Crystal	Space group	Functional	States at the Fermi level [per eV per atom]
Hf6Sn2Si	P-62m	r²SCAN	0.33
ScMgAu	Pnma, No. 62	r²SCAN	0.48
YNi4Au3O12	Im-3	r2SCAN+U	0.17
Y3Ni2Au	P4/mmm, No. 123	r²SCAN	0.67
Ca2Ir3InGa4	P-4m2, No. 115	r²SCAN	0.40
Ni2Ir2Cu	P-1	r²SCAN	1.00
Y2Fe2Si2B	C2/m	r²SCAN	0.34
BaZn12	I4/mmm, No. 139	r²SCAN	0.27
MnCo2	I4/mmm	r²SCAN	0.34
Ti3Ge	Pmmn	r²SCAN	0.62
Ca2MnGaO5	Ima2	r2SCAN+U	0.063
Bi2PtO4	P4/ncc, No. 130	r²SCAN	0.15
YbCrF5	C2/c, No. 15	r2SCAN+U	0.82
Co3Pt	C2/m, No. 12	r²SCAN	0.73
Sc6SiTe2	Pnma, No. 62	r²SCAN	0.58
HfCu4Sn	F-43m, No. 216	r²SCAN	0.72